DFT results

r²SCAN+rVV10 predicts that amorphous In60Sn35Ga5 oxide (remark: a learned potential made the glass; this method failed its lab check; its conductivities tend to be low) has a thermal conductivity at 600 K from Allen-Feldman theory of 0.883 W/m·K.
r²SCAN+rVV10 predicts that amorphous Ti39Hf31Zr19Nb11 oxide (remark: a learned potential made the glass; this method failed its lab check; its conductivities tend to be low) has a thermal conductivity at 600 K from Allen-Feldman theory of 1.11 W/m·K.
r²SCAN+rVV10 gives Si22Sb12Se39Te27 glass (remark: a learned potential made the glass; this method failed its lab check; its conductivities tend to be low) a thermal conductivity at 600 K from Allen-Feldman theory of 0.126 W/m·K.
r²SCAN+rVV10 gives Ge25S48Te27 glass (remark: a learned potential made the glass; this method failed its lab check; its conductivities tend to be low) a thermal conductivity at 600 K from Allen-Feldman theory of 0.154 W/m·K.
r²SCAN+rVV10 gives 55.5ZnO–39.8SnO2–4.7Ga2O3 glass (mol%) (remark: a learned potential made the glass; this method failed its lab check; its conductivities tend to be low) a thermal conductivity at 600 K from Allen-Feldman theory of 0.918 W/m·K.
r²SCAN+rVV10 gives Al0.52Si0.35Hf0.13O0.696N0.696 glass (remark: a learned potential made the glass; this method failed its lab check; its conductivities tend to be low) a thermal conductivity at 600 K from Allen-Feldman theory of 1.38 W/m·K.
r²SCAN+rVV10 gives C86H14 glass (mass density 2.165 g cm⁻³) (remark: a learned potential made the glass; this method failed its lab check; its conductivities tend to be low) a thermal conductivity at 100 K from Allen-Feldman theory of 0.419 W/m·K, a thermal conductivity at 150 K from Allen-Feldman theory of 0.732 W/m·K, a thermal conductivity at 200 K from Allen-Feldman theory of 1.04 W/m·K, a thermal conductivity at 250 K from Allen-Feldman theory of 1.32 W/m·K, a thermal conductivity at 400 K from Allen-Feldman theory of 1.94 W/m·K and a thermal conductivity at 500 K from Allen-Feldman theory of 2.20 W/m·K.
r²SCAN+rVV10 gives 76.5SiO2–19.1B2O3–4.3Al2O3 glass (mol%) (remark: a learned potential made the glass; this method failed its lab check; its conductivities tend to be low) a thermal conductivity at 600 K from Allen-Feldman theory of 0.990 W/m·K.
r²SCAN+rVV10 gives 83.5In2O3–16.5WO3 glass (mol%) (remark: a learned potential made the glass; this method failed its lab check; its conductivities tend to be low) a thermal conductivity at 100 K from Allen-Feldman theory of 0.433 W/m·K, a thermal conductivity at 150 K from Allen-Feldman theory of 0.564 W/m·K, a thermal conductivity at 200 K from Allen-Feldman theory of 0.654 W/m·K, a thermal conductivity at 250 K from Allen-Feldman theory of 0.715 W/m·K, a thermal conductivity at 400 K from Allen-Feldman theory of 0.807 W/m·K and a thermal conductivity at 500 K from Allen-Feldman theory of 0.834 W/m·K.
r²SCAN+rVV10 predicts that amorphous As19Si18Se45Te18 (remark: a learned potential made the glass; this method failed its lab check; its conductivities tend to be low) has a thermal conductivity at 600 K from Allen-Feldman theory of 0.138 W/m·K.
r²SCAN+rVV10 gives amorphous Sb40S32Se28 (remark: a learned potential made the glass; this method failed its lab check; its conductivities tend to be low) a thermal conductivity at 600 K from Allen-Feldman theory of 0.184 W/m·K.
r²SCAN+rVV10 predicts that 40.8Ta2O5–35.2SiO2–23.9HfO2 glass (mol%) (remark: a learned potential made the glass; this method failed its lab check; its conductivities tend to be low) has a thermal conductivity at 100 K from Allen-Feldman theory of 0.322 W/m·K, a thermal conductivity at 150 K from Allen-Feldman theory of 0.423 W/m·K, a thermal conductivity at 200 K from Allen-Feldman theory of 0.496 W/m·K, a thermal conductivity at 250 K from Allen-Feldman theory of 0.552 W/m·K, a thermal conductivity at 400 K from Allen-Feldman theory of 0.652 W/m·K and a thermal conductivity at 500 K from Allen-Feldman theory of 0.688 W/m·K.
r²SCAN+rVV10 predicts that Ge32Sb27Se41 glass (remark: a learned potential made the glass; this method failed its lab check; its conductivities tend to be low) has a thermal conductivity at 100 K from Allen-Feldman theory of 0.155 W/m·K, a thermal conductivity at 150 K from Allen-Feldman theory of 0.163 W/m·K, a thermal conductivity at 200 K from Allen-Feldman theory of 0.167 W/m·K, a thermal conductivity at 250 K from Allen-Feldman theory of 0.169 W/m·K, a thermal conductivity at 400 K from Allen-Feldman theory of 0.171 W/m·K and a thermal conductivity at 500 K from Allen-Feldman theory of 0.171 W/m·K.
r²SCAN+rVV10 predicts that Ge29Se71 glass (remark: a learned potential made the glass; this method failed its lab check; its conductivities tend to be low) has a thermal conductivity at 600 K from Allen-Feldman theory of 0.145 W/m·K.
r²SCAN+rVV10 gives Si63H19N18 glass (mass density 2.310 g cm⁻³) (remark: a learned potential made the glass; this method failed its lab check; its conductivities tend to be low) a thermal conductivity at 600 K from Allen-Feldman theory of 0.766 W/m·K.
r²SCAN+rVV10 gives amorphous Ga13In8Se79 (remark: a learned potential made the glass; this method failed its lab check; its conductivities tend to be low) a thermal conductivity at 100 K from Allen-Feldman theory of 0.140 W/m·K, a thermal conductivity at 150 K from Allen-Feldman theory of 0.148 W/m·K, a thermal conductivity at 200 K from Allen-Feldman theory of 0.151 W/m·K, a thermal conductivity at 250 K from Allen-Feldman theory of 0.153 W/m·K, a thermal conductivity at 400 K from Allen-Feldman theory of 0.155 W/m·K and a thermal conductivity at 500 K from Allen-Feldman theory of 0.156 W/m·K.
r²SCAN+rVV10 gives Ge24Sb13Te63 glass (remark: a learned potential made the glass; this method failed its lab check; its conductivities tend to be low) a thermal conductivity at 100 K from Allen-Feldman theory of 0.144 W/m·K, a thermal conductivity at 150 K from Allen-Feldman theory of 0.150 W/m·K, a thermal conductivity at 200 K from Allen-Feldman theory of 0.152 W/m·K, a thermal conductivity at 250 K from Allen-Feldman theory of 0.153 W/m·K, a thermal conductivity at 400 K from Allen-Feldman theory of 0.154 W/m·K and a thermal conductivity at 500 K from Allen-Feldman theory of 0.154 W/m·K.
r²SCAN+rVV10 predicts that Si56H29N15 glass (mass density 2.368 g cm⁻³) (remark: a learned potential made the glass; this method failed its lab check; its conductivities tend to be low) has a thermal conductivity at 600 K from Allen-Feldman theory of 0.727 W/m·K.
r²SCAN+rVV10 gives 39.9In2O3–35HfO2–25.2ZnO glass (mol%) (remark: a learned potential made the glass; this method failed its lab check; its conductivities tend to be low) a thermal conductivity at 100 K from Allen-Feldman theory of 0.428 W/m·K, a thermal conductivity at 150 K from Allen-Feldman theory of 0.567 W/m·K, a thermal conductivity at 200 K from Allen-Feldman theory of 0.666 W/m·K, a thermal conductivity at 250 K from Allen-Feldman theory of 0.735 W/m·K, a thermal conductivity at 400 K from Allen-Feldman theory of 0.841 W/m·K and a thermal conductivity at 500 K from Allen-Feldman theory of 0.872 W/m·K.
r²SCAN+rVV10 gives amorphous Zr58Ta36Ti6 oxide (remark: a learned potential made the glass; this method failed its lab check; its conductivities tend to be low) a thermal conductivity at 600 K from Allen-Feldman theory of 1.04 W/m·K.
r²SCAN+rVV10 gives 82.4HfO2–17.6Ta2O5 glass (mol%) (remark: a learned potential made the glass; this method failed its lab check; its conductivities tend to be low) a thermal conductivity at 600 K from Allen-Feldman theory of 0.946 W/m·K.
r²SCAN+rVV10 predicts that amorphous Hf77Ti12Si11 oxide (remark: a learned potential made the glass; this method failed its lab check; its conductivities tend to be low) has a thermal conductivity at 100 K from Allen-Feldman theory of 0.390 W/m·K, a thermal conductivity at 150 K from Allen-Feldman theory of 0.539 W/m·K, a thermal conductivity at 200 K from Allen-Feldman theory of 0.654 W/m·K, a thermal conductivity at 250 K from Allen-Feldman theory of 0.739 W/m·K, a thermal conductivity at 400 K from Allen-Feldman theory of 0.881 W/m·K and a thermal conductivity at 500 K from Allen-Feldman theory of 0.926 W/m·K.
r²SCAN+rVV10 gives 73.9Ta2O5–26.1WO3 glass (mol%) (remark: a learned potential made the glass; this method failed its lab check; its conductivities tend to be low) a thermal conductivity at 600 K from Allen-Feldman theory of 0.710 W/m·K.
r²SCAN+rVV10 gives 70.1HfO2–29.9Al2O3 glass (mol%) (remark: a learned potential made the glass; this method failed its lab check; its conductivities tend to be low) a thermal conductivity at 600 K from Allen-Feldman theory of 1.04 W/m·K.